Calculated properties

At the ωB97M-V/SMD//B3LYP-D4 level, the aqueous cleavage of the Si-H bond of Si(OSiH3)2(SiH3)-H (a cluster model of silicon's native oxide) by F⁻ with NH4⁺ (associative route in 1 M pre-associated etchant with 3 extra explicit solvent waters) (remark: this method missed its lab check; the change with temperature is unreliable) shows a Gibbs free energy of activation ΔG‡ at 80 °C for the greatest climb from the reactants or any previously reached minimum of 73.4 kJ/mol and a log10 of the Eyring rate constant per bond (s⁻¹) at 80 °C and 1 M preassociated etchant of 2.0. At the r²SCAN level, a V_O carrying 2 extra F atoms near the amorphous SiO<sub>2</sub>/orthorhombic HfO<sub>2</sub>(100) interface (in o-HfO<sub>2</sub>, 0.3 Å away from interface 1) (remark: one site in one model; a metastable level in HSE06; involves a charge at which the stack's own anions bond to each other; the same calculation in HSE06 missed its lab check) shows a trap level E<sub>t</sub>(+2/+1) referenced to E<sub>V</sub> of orthorhombic HfO<sub>2</sub> of 0.73 eV. At the r²SCAN level, an extra Ca atom in amorphous Ga2O3 (charge +2, mean over cells' lowest sites) (remark: a learned potential made the glass) shows an electrons lost by Ca according to Bader charge analysis of 1.63 e and a total spin moment of the cell of 0.0 μ_B. At the HSE06 on r2SCAN+rVV10 geometries level, the SnS-type monolayer PbSnS<sub>2</sub> with Sn and S in the upper half and Pb and S in the lower half (fixed-lattice homogeneous switching) (remark: not checked against measurements; not at this method's own saddle) shows a barrier to polarisation reversal of 23.64 meV per 4-atom cell.